Simulation summary

| crystal | functional | remark | energy penalty for substitutional occupancy by Bi relative to its most stable state there [eV] | excess energy of the Bi_Cu–V_Cu defect complex over the most favorable Bi state there [eV] | energy penalty for Bi as an interstitial or interstitialcy relative to its most stable state there [eV] |
|---|---|---|---|---|---|
| bismuth grain boundary diffusion in fcc copper at the Σ9 (221)[1$\bar{1}$0] symmetric tilt GB | r2SCAN | this method missed its lab check | 0.49 | 0.00 | 1.14 |